crystal; space group; case; functional; remark; surface formation energy [J m⁻²]
scheelite-type hafnium germanate; -; (001)-oriented surface, 5.3 Å thick film; LDA; doubtful: it includes the strain energy of another functional's geometry; 1.5
W3GeSi5; C2; (001) surface, 6.6 Å film; LDA; doubtful: it includes the strain energy of another functional's geometry; 2.4
Au3CuSn4; No. 12; (100)-oriented surface, 16.2 Å thick film; PBEsol; -; 1.0
tiemannite (mercury selenide); -; (110)-oriented surface, 13.0 Å thick film; PET-OMAD-S (machine-learned potential); -; 0.2
ZrTiCoSi2; No. 119; (100)-oriented surface, 7.6 Å thick film; PBE; -; 1.8
lithium hexafluorohafnate; No. 162; (10-10)-oriented surface, 17.2 Å thick film; PBEsol; -; 0.3
CuAl; P4/mmm; (110) surface, 4.1 Å film; revPBE; doubtful: it includes the strain energy of another functional's geometry; 1.0
PbGe; No. 216; (110)-oriented surface, 6.8 Å thick film; PBE; -; 0.5
alpha-zirconium monosilicide; No. 62; (100)-oriented surface, 10.4 Å thick film; PBEsol; -; 2.6
Sc3In2AlN6; No. 12; (100)-oriented surface, 9.5 Å thick film; PET-MAD-S 1.6 (machine-learned potential); -; 2.2
hcp scandium; -; (10-10)-oriented surface, 17.2 Å thick film; r2SCAN+rVV10; doubtful: it includes the strain energy of another functional's geometry; 1.4
LaCuOSe; P4/nmm; (100) surface, 8.0 Å film; PBEsol; -; 0.8
GeS; R3m; (11-20) surface, 7.5 Å film; PBE; doubtful: the cells may differ in a second way, such as a distortion that only some of them made, so their differences needn't come from the stated change; 0.2
titanium aluminide; No. 187; (11-20)-oriented surface, 5.7 Å thick film; EAM (force field); -; 1.3
MgPbCSe; No. 160; (11-20)-oriented surface, 5.9 Å thick film; PET-OMat-S (machine-learned potential); doubtful: the cells may differ in a second way, such as a distortion that only some of them made, so their differences needn't come from the stated change; -0.6
Y2ScInN4; No. 166; (11-20)-oriented surface, 8.4 Å thick film; PBEsol; -; 2.3
ZrPtGe2; No. 31; (100)-oriented surface, 8.2 Å thick film; PBEsol; -; 1.4
In2GaAsSb2; No. 44; (010)-oriented surface, 13.5 Å thick film; PET-OMat-S (machine-learned potential); -; 0.4
W3Mo2; No. 69; (010)-oriented surface, 9.0 Å thick film; EAM (force field); -; 2.4
WAlN2; No. 156; (11-20)-oriented surface, 8.9 Å thick film; PBEsol; -; 1.5
K2Pb2PSb; No. 156; (11-20)-oriented surface, 4.4 Å thick film; MACE-MPA-0 (machine-learned potential); -; 0.3
WGeSi; No. 107; (110)-oriented surface, 9.2 Å thick film; rev-vdW-DF2; doubtful: it includes the strain energy of another functional's geometry; 2.2
manganese disulfide; No. 205; (001)-oriented surface, 5.5 Å thick film; MACE-MPA-0 (machine-learned potential); -; 0.7
Cd4HgTe5; No. 44; (100)-oriented surface, 9.4 Å thick film; Stillinger-Weber (force field); -; 0.6
HgMg3S3Se; No. 156; (11-20)-oriented surface, 8.3 Å thick film; WC; doubtful: it includes the strain energy of another functional's geometry; 0.5
silver iodide; No. 225; (110)-oriented surface, 8.5 Å thick film; LDA; doubtful: it includes the strain energy of another functional's geometry; 0.5
Ga3Al2P4As; R3m; (11-20) surface, 7.9 Å film; SevenNet-l3i5 (machine-learned potential); -; 0.7
β-gallium oxide; -; (100)-oriented surface, 17.9 Å thick film; r2SCAN; -; 0.7
wurtzite aluminum nitride; -; (10-10)-oriented surface, 16.2 Å thick film; PET-OMAD-S (machine-learned potential); -; 2.3
HfO2; P42/nmc; (100) surface, 10.8 Å film; MACE-MPA-0 (machine-learned potential); -; 1.0
B2NP; R3m; (11-20) surface, 4.3 Å film; SevenNet-0 (machine-learned potential); -; 0.5
TiSnSe4; No. 74; (110)-oriented surface, 5.3 Å thick film; r2SCAN; doubtful: it includes the strain energy of another functional's geometry; 0.3